[PBEsol + Boltzmann transport with a constant mean free path] MgZn2-type Ru2Zr, DFT-r2SCAN optimised crystal structure (remark: the same calculation in r2SCAN missed its lab check; the mean Hall coefficient's sign depends on the scattering that is assumed): ordinary weak-field Hall coefficient at 295 K (negative if electron-like) (field along a) = 1.45 ×10⁻¹⁰ m³/C, ordinary weak-field Hall coefficient at 295 K (negative if electron-like) (field along c) = -1.26 ×10⁻¹⁰ m³/C, ordinary weak-field Hall coefficient at 295 K (negative if electron-like) (averaged over directions) = 0.548 ×10⁻¹⁰ m³/C
[PBEsol + Boltzmann transport with a constant mean free path] hexagonal Cu4Hf3Si2 [P-62m], DFT-r2SCAN optimised crystal structure (remark: the same calculation in r2SCAN missed its lab check; the mean Hall coefficient's sign depends on the scattering that is assumed): ordinary weak-field Hall coefficient at 295 K (negative if electron-like) (field along a) = -6.82 ×10⁻¹⁰ m³/C, ordinary weak-field Hall coefficient at 295 K (negative if electron-like) (field along c) = 4.77 ×10⁻¹⁰ m³/C, ordinary weak-field Hall coefficient at 295 K (negative if electron-like) (averaged over directions) = -2.95 ×10⁻¹⁰ m³/C
[HSE06 + Boltzmann transport with a constant relaxation time] δ-gallium, DFT-r2SCAN optimised crystal structure (remark: the same calculation in r2SCAN missed its lab check on Hall coefficients for a constant mean free path; the mean Hall coefficient's sign depends on the scattering that is assumed): ordinary weak-field Hall coefficient at 295 K (negative if electron-like) (field along a) = 0.291 ×10⁻¹⁰ m³/C, ordinary weak-field Hall coefficient at 295 K (negative if electron-like) (field along c) = 1.81 ×10⁻¹⁰ m³/C, ordinary weak-field Hall coefficient at 295 K (negative if electron-like) (averaged over directions) = 0.796 ×10⁻¹⁰ m³/C
[r2SCAN with spin–orbit coupling + Boltzmann transport with a constant relaxation time] CaHgSn [P63mc], r2SCAN structure (remark: the same calculation in r2SCAN missed its lab check on Hall coefficients for a constant mean free path; a component's sign depends on the scattering that is assumed; so anisotropic that a polycrystal's value can lie far from the mean): ordinary weak-field Hall coefficient at 295 K (negative if electron-like) (field along a) = 12.7 ×10⁻¹⁰ m³/C, ordinary weak-field Hall coefficient at 295 K (negative if electron-like) (field along c) = -51.3 ×10⁻¹⁰ m³/C, ordinary weak-field Hall coefficient at 295 K (negative if electron-like) (averaged over directions) = -8.62 ×10⁻¹⁰ m³/C